First-principles data

According to r²SCAN, the 121Sb Mössbauer spectrum of Ba4Sb6O19 (I23) has a δ(Sb) relative to InSb of 8.13 mm/s, an e²qQ for Sb of -2.04 mm/s, a principal component of the electric field gradient at the antimony site of 4.65 ×10²¹ V/m² and an EFG asymmetry parameter η at the Sb site of 0.77.